We ran vdW-DF2 on TiCoFe4 (F-43m) (remark: doubtful) and found that its net spin moment is 1.35 μ_B/atom. We ran SevenNet-0 (machine-learned potential) on IrCu₃ (C2/m) and found that its G_Hill is 52.81 GPa, its E_Hill is 143.9 GPa, its Poisson's ratio (Voigt–Reuss–Hill average) is 0.363, its longitudinal wave velocity of the polycrystalline aggregate is 4.410 km s⁻¹, its speed of sound (shear waves, polycrystal) is 2.048 km s⁻¹ and its Debye temperature Θ_D from the average sound velocity is 294.9 K. We ran PBEsol on ZrNbMn₂Ge₂ (P4mm) and found that its mean atomic volume is 15.1 Å3/atom. When Rh₂NiAl₄ (R3̄m) (under biaxial strain of -4.5% in the (0001) plane) is calculated with HSE06, the near-Fermi-level density of states (DOS, window half-width ≈ 0.2 eV) is 0.206 states/eV per atom, the total energy per atom referenced to zero strain is 61.63 meV per atom and the mean in-plane normal stress in the tension-positive convention is -15.54 GPa. We ran PBEsol on Hf2NiCu3AlGa (P3m1) (at 7.5 GPa) and found that its mean atomic volume is 14.0 Å3/atom. When ordered Zr₀.₅Ti₀.₅N (C2) (under biaxial strain of -4.5% in the (010) plane) is calculated with r²SCAN, the a is 10.36 Å, the b lattice parameter is 6.487 Å, the c-axis lattice parameter is 5.166 Å, the density is 6.778 g/cm^3, the average nearest-neighbor distance is 2.089 Å and the smallest first-neighbour distance of titanium is 2.043 Å. When YPtAu₄ (F4̄3m) is calculated with HSE06, the theoretical band gap E_g is 0.00 eV. Measurements on unstrained Fe3Se4 (ordered NiAs type, C2/m) find a saturation moment per atom of 0.0986 μB. We ran PBEsol on Fe3Se4 (C2/m) (-1% uniaxial strain along [100]) and found that its net spin moment is 0.36 μ_B/atom.